Computed values

At the DFT (r2SCAN) level, the V_Ni–P complex in cubic Ni3Si [Pm-3m] (11 Ni and 1 Si around P, with one Si hop giving V_Si + Si_Ni) shows a P vibrational energy ħω (lowest of three modes, frozen host lattice) of 23 meV, a P vibrational energy ħω (middle of three modes, frozen host lattice) of 30 meV and a highest vibrational mode energy ħω of P (host atoms fixed) of 33 meV.